First-principles data

HSE06 run on tetragonal CoTi2 [I4/mmm, tetragonal], pressurized to 4 GPa (remark: without LO-TO splitting) finished: highest Γ-point phonon frequency = 352 cm-1
r2SCAN run on orthorhombic ordered Cd0.6Hg0.4S0.8Te0.2 [Imm2, orthorhombic], ε_biax = -1.5% in the (100) plane (remark: without LO-TO splitting) finished: highest Γ-point phonon frequency = 274 cm-1
PBEsol run on trigonal Zn2Cu2Ca3P4 [P-3m1, trigonal], uniaxial strain ∥ [0001]: -4.5% (remark: without LO-TO splitting) finished: highest Γ-point phonon frequency = 324 cm-1
MACE-MPA-0 (machine-learned potential) run on monoclinic ordered In0.25Ga0.75P0.75Sb0.25 [Pm, monoclinic], +4.5% shear deformation between [010] and [100] (remark: without LO-TO splitting) finished: highest Γ-point phonon frequency = 327 cm-1
N12 run on hexagonal SnAu [P-6m2, hexagonal] (remark: without LO-TO splitting) finished: highest Γ-point phonon frequency = 112 cm-1
HSE06 run on monoclinic ordered K0.5Rb0.5TlO [Cm, monoclinic] (remark: without LO-TO splitting) finished: highest Γ-point phonon frequency = 366 cm-1
MACE-MPA-0 (machine-learned potential) run on tetragonal AlCu2Ti [P4mm, tetragonal] (remark: without LO-TO splitting) finished: highest Γ-point phonon frequency = 293 cm-1
PET-MAD-S 1.6 (machine-learned potential) run on Co4ZrTaSi4 [Cmmm], +1.6% biaxial strain in the (001) plane, other dimensions held (remark: without LO-TO splitting) finished: highest Γ-point phonon frequency = 520 cm-1
PBEsol run on D022 Ni3Ta, ε_biax = -2.4% in the (100) plane (remark: without LO-TO splitting) finished: highest Γ-point phonon frequency = 263 cm-1
LDA run on rhombohedral Zn5HgS4Te2 [R3, rhombohedral] (remark: without LO-TO splitting) finished: highest Γ-point phonon frequency = 356 cm-1
PBEsol run on orthorhombic Co2ScB2 [Fddd, orthorhombic] (remark: doubtful: it relaxed to a cell whose proportions differ from the given one's by over 8%; without LO-TO splitting) finished: highest Γ-point phonon frequency = 787 cm-1
PBEsol run on rhombohedral Al2Ga5As4Sb3 [R3m, rhombohedral], ε_biax = -1.5% in the (10-10) plane (remark: without LO-TO splitting) finished: highest Γ-point phonon frequency = 370 cm-1